Computed values

According to LAK with a full core hole on r2SCAN geometries, an O atom (neighbours Ga at 1.92 Å (which has 4 O), Ga at 1.94 Å (4 O), Zn at 2.00 Å (3 O), Zn at 2.34 Å (4 O); 2.68 Å from the defect) at an O vacancy (charge 0; the missing O was bonded to 2 In and 2 Zn; nearest metals In at 1.7 Å, Zn at 1.9 Å, In at 2.1 Å, Zn at 2.1 Å and Ga at 3.4 Å) in low-density non-crystalline InGaZnO4 (mass density 5.24 g/cm³) (remark: such values missed their lab check; a learned potential made the glass) has an E_onset(with defect) − E_onset(without defect) for the same atom's O K-edge absorption of -0.14 eV and an E_centroid(with defect) − E_centroid(without defect) for the same atom's O K-edge absorption of -0.26 eV.
According to r2SCAN with a full core hole, an O atom (neighbours Ga at 1.82 Å (which has 4 O), In at 2.09 Å (5 O), In at 2.13 Å (5 O); 2.74 Å from the defect) at an O vacancy (charge +2; the missing O was bonded to 1 In and 2 Ga; nearest metals In at 2.2 Å, Ga at 3.0 Å, Ga at 3.0 Å, Zn at 3.1 Å and Ga at 3.4 Å) in amorphous In-Ga-Zn oxide (In:Ga:Zn = 1:1:2) (remark: such values missed their lab check; a learned potential made the glass) has an E_onset(with defect) − E_onset(without defect) for the same atom's O K-edge absorption of -0.65 eV and an E_centroid(with defect) − E_centroid(without defect) for the same atom's O K-edge absorption of -0.11 eV.